Computed values

Calculations on the (100) RuSbTe surface (space group P2<sub>1</sub>) (outermost layer SbTe, subsurface 2 Ru) with DFT (r2SCAN) yield a surface energy of 0.87 J/m^2. Calculations on the (10-10) YbZn<sub>2</sub>As<sub>2</sub> surface (space group P-3m1) (outermost layer a half layer of Yb, subsurface ZnAs) with DFT (r2SCAN) yield a surface energy of 0.88 J/m^2.